{"formula": "low-density a-InGaZnO4 (ρ = 5.53 g/cm³)", "case": "O atom (bonded to 2 In, 1 Ga and 1 Zn; 2.87 Å from the defect) at interstitial H (charge -1; as H on metal; nearest metals Ga at 1.5 Å, Ga at 2.5 Å, Ga at 2.6 Å, Zn at 3.2 Å and Ga at 3.4 Å)", "xc": "r2SCAN", "remark": "such values missed their lab check; a learned potential made the glass; usually not the lowest form at this charge; includes a lasting rearrangement of the glass", "nuclear quadrupole coupling constant C_Q of ¹⁷O [MHz]": -2.14, "ηQ": 0.29}